First-principles data

| formula | system | functional | remark | result |
|---|---|---|---|---|
| Pca2_1 HfO2 (100) slab in vacuum (6 cation layers) | polar axis c, 1×2 cell, bare, doped with 1 La for Hf and 1 interstitial H per 51 Å² cell, dopants in the second cation layer | LDA on r2SCAN+rVV10 geometries | not checked against measurements; includes a lasting rearrangement of the host; includes a move of the H to the surface | solution energy (taking up hexagonal La2O3 and H2O and giving off monoclinic HfO2) -0.210 eV per La; change on doping in the vacuum-level step (face near the dopants minus far face) -0.81 eV |
| free-standing (101) slab of tetragonal (P42/nmc) Hf0.5Zr0.5O2 with 6 cation layers | indexed on a 3.6 × 3.6 × 5.2 Å cell, Hf and Zr in alternate planes, bare, doped with 2 La for Hf and 1 O vacancy per 45 Å² cell, dopants in the second cation layer | PBEsol on r2SCAN+rVV10 geometries | not checked against measurements; the doped film is only metastable | solution energy (taking up hexagonal La2O3 and giving off monoclinic HfO2) -0.491 eV per La; change on doping in the vacuum-level step (face near the dopants minus far face) -1.19 eV |